| Formula | System | Method | Remark | Result |
|---|---|---|---|---|
| an extra K atom in amorphous TiB2 | relaxed from the largest voids, mean over sites | PBEsol on r2SCAN geometries | the same calculation in r2SCAN missed its lab check; a learned potential made the glass; single hops understate the barrier to diffusion | minimum migration energy for one hop 3.79 eV; E_sol(TS) of the lowest-barrier hop, ref. bulk K 7.76 eV |
| interstitial Ge in amorphous TaC | inserted into the largest voids, then relaxed, average over sites | r2SCAN | this method missed its lab check; a learned potential made the glass; the glass settled further at some sites; some hops don't start from their lowest state; single hops understate the barrier to diffusion | minimum migration energy for one hop 1.52 eV |
| interstitial Re in amorphous MoN | inserted into the largest voids, then relaxed, average over sites | r2SCAN | this method missed its lab check; a learned potential made the glass; the glass settled further at some sites; single hops understate the barrier to diffusion | minimum migration energy for one hop 1.27 eV; E_sol(TS) of the lowest-barrier hop, ref. bulk Re 2.37 eV |